compound; case; functional; remark; shortest W–W bond length [Å]; maximum W–W bond length [Å]; tungsten–chlorine bond distance to the adsorbate [Å]
bare W(110); "surface W atom (bonded to 10 W, and to Cl of the adsorbate; 0.1 Å above the adsorbate-free surface's top heavy atom; one of 2 alike) beside the adsorbed product of the step MoO2Cl2 → MoOCl2* + O*, coverage 0.88 per nm²"; r²SCAN+rVV10; the product may have lower forms; 2.64; 3.19; 2.55